DFT results

amorphous Ga-Zn-O with Ga:Zn = 1:1, O atom (of those within 4 Å) whose 1s level changes most at an O vacancy holding one H (charge +1)
functional: HSE06 ΔSCF on r2SCAN geometries
remark: not checked against measurements; a learned potential made the glass; without the cell's charged background, about 0.2 eV higher per unit of positive charge; some sites include a lasting rearrangement of the glass
O 1s core-level binding energy shift relative to the O average in the defect-free film, averaged over the 4 sites bonded to 1 Ga and 2 Zn: -0.14 eV

ZnTe (F-43m), H on Te's site, charge +1, H relaxed off the site, like an interstitial beside a vacancy
functional: PBEsol
on-site spring constant k_min of hydrogen in the most compliant direction: 1.1 eV/Å²
intermediate principal value of the onsite force-constant tensor Φii of the hydrogen atom: 1.9 eV/Å²
maximum principal value of the onsite force-constant tensor Φii of the hydrogen atom: 4.9 eV/Å²

substitutional Zn on the Zr site in amorphous Zr41Si11N48, averaged over the different sites
functional: PBEsol on r2SCAN geometries
remark: not checked against measurements; a learned potential made the glass
E_sub (vs. bulk Zn and bulk Zr): 3.33 eV

transition state 2 of the aqueous-phase Si(OH)3-OSi(OH)3 + H3PO4 reaction (Si–O scission, cluster model of SiO2), 1 further explicit water, etchant at 1 mol/L, associative path; at this point: 2 H transfers
functional: B3LYP-D4/C-PCM
d(Si–O) for the bond to the leaving group: 1.865 Å
absolute value of the imaginary frequency: 322 cm-1

c-boron nitride, Ni replacing B, charge +1, spin 1, about Cs symmetry, nucleus: B with 4 N at 1.55 to 1.57 Å, 2.58 Å from the atom with the most spin
functional: HSE06
remark: in a test radical the isotropic part was over 25% off the all-electron value
boron-11 hyperfine tensor eigenvalue closest to zero: -0.82 MHz
principal ¹¹B hyperfine coupling constant with the second-largest absolute value: -3.92 MHz
principal ¹¹B hyperfine coupling constant with the largest absolute value: -4.57 MHz
core-polarization contribution to the ¹¹B isotropic hyperfine coupling constant: 0.63 MHz

Rh(Me-amd)(CO)2 adsorbed on Rh(111) precovered with 1.9 Me-amd per nm², 1.57 nm² cell, Me-amd: N,N'-dimethylacetamidinate
functional: optB88-vdW//rev-vdW-DF2
remark: the same calculation in rev-vdW-DF2 missed its lab check on clean surfaces; a ligand is bound by another atom than usual; it binds differently on the clean surface
adsorption energy relative to that on the clean surface (positive = destabilized): 0.08 eV

alpha-quartz SiO2 (P3221), Ag on Si's site, net spin 1 μB at charge -2 and 0 μB at charge -3, in a metastable form at charge -3
functional: r2SCAN
remark: an unsure charge correction; this method missed its lab check
triple acceptor level (2-/3-) above Ev: 5.52 eV
triple acceptor level (2-/3-) below Ec: 1.09 eV

clean Pt(111), Ga atom (in C2H6Ga; bonded to 2 C, and to 3 Pt of the surface) of the adsorbed product of the step GaMe3 → GaMe2* + Me*, 0.94 nm⁻² coverage
functional: RPBE ΔSCF on r2SCAN+rVV10 geometries
remark: its lab check passed, but had no case like this; the program warned about the relaxation's electronic state; its calibration, in a metal, may not carry over; the product may have lower forms
Ga 2p3/2 core-level binding energy (CLBE, Fermi-level reference, aligned to one measured peak): 1115.86 eV

2H-molybdenum disulfide, C replacing S, total magnetization (μB): 0 for q = 0, 1 for q = -1
functional: HISS
remark: such barriers missed their lab check, and real ones can be far lower
ΔEb for hole capture, q = -1 (classical, from potential energy curves along the configuration coordinate): 0.87 eV

a-InGaZnO (In:Ga:Zn = 2:1:2), O atom (of a hydroxyl; neighbours In at 2.07 Å (which has 6 O), In at 2.17 Å (5 O); H at 0.979 Å; 0.98 Å from the defect) at interstitial H (charge +1; as a hydroxyl; nearest metals In at 2.5 Å, In at 2.5 Å, In at 2.7 Å, Zn at 3.0 Å and In at 3.3 Å)
functional: LAK with a full core hole on r2SCAN geometries
remark: such values missed their lab check; a learned potential made the glass
E_onset(with defect) − E_onset(without defect) for the same atom's O K-edge absorption: 1.89 eV
O K-edge XAS centroid shift vs. the same atom in the defect-free structure: 0.95 eV

clean Mo(110), band of the C-H stretch of CH3 bonded to Ga and Mo (the lower in wavenumber of 2 such; one mode per cell) at the reacting site after the step GaMe3 → GaMe2* + Me*, cell area 1.1 nm²
functional: rev-vdW-DF2
remark: such values missed their lab check in r2SCAN+rVV10; the product may have lower forms
harmonic normal-mode frequency: 2755 cm-1

gas-phase dissociation MgCp(NHtBu) → Mg(NHtBu) + Cp
functional: r2SCAN-D4//ωB97X-D3(BJ)
remark: not checked against measurements
bond cleavage energy at 0 K: 3.43 eV

monoclinic ZrO2(010) slab contacted on both sides by TiN(001), with a surplus of 5.5 O atoms nm⁻², La on Ti's site (0.6 Å outside the electrode's outer plane; nearest its centre are La at 0.0 Å, O at 2.2 Å and N at 2.3 Å) in a stack
functional: PBEsol on r2SCAN geometries
remark: atoms' shifts narrowly missed their lab check; one small model of the interface
initial-state O 1s binding energy shift due to the defect, for a single atom 3.0 Å from the defect centre: -0.11 eV
initial-state Ti 2p binding energy shift due to the defect, for a single atom 3.1 Å from the defect centre: -0.08 eV
initial-state contribution to the defect-induced Ti 2p binding-energy shift ΔEB of an individual atom 3.2 Å from the defect center (algebraically lower of 2 distinct shifts at that distance): -0.41 eV
initial-state Ti 2p BE shift due to the defect for the atom with the higher of 2 distinct values 3.2 Å from its center: -0.07 eV
initial-state O 1s binding energy shift due to the defect, for a single atom 3.3 Å from the defect centre: -0.06 eV
initial-state Zr 3d binding energy shift due to the defect, for a single atom 3.3 Å from the defect centre: -0.15 eV

C (Fd-3m), O on C's site next to S on C's site, charge +1, spin 1/2, about Cs symmetry, nucleus: C with 4 C at 1.53 to 1.55 Å, 2.34 Å from the atom with the most spin
functional: DD-PBE0 on HSE06 geometries
A_iso(¹³C): 20.2 MHz
axial component b of the carbon-13 hyperfine tensor (A∥ = a + 2b): 2.53 MHz
site spin magnetisation (Voronoi-cell integration): 0.021 electrons

SiCl(CH3)3 + CH3 → Si(CH3)3 + CH3Cl (abstraction, gas phase)
functional: r2SCAN-D4//ωB97X-D3(BJ)
ΔH_rxn at 298 K: 147.6 kJ/mol

AlSb (F-43m), Mo on Al's site, charge +1, 2 unpaired electrons, no free-carrier scattering, 1e20 defects/cm³
functional: PBEsol (partly with r2SCAN force constants) + T-matrix and Boltzmann transport
remark: the same calculation in r2SCAN missed its lab check on dopants that give free carriers; leaves out scattering by the defect's spin or reorientation
lattice thermal conductivity κL at room temperature in the mass-only approximation for defect scattering: 29.7 W/(m K)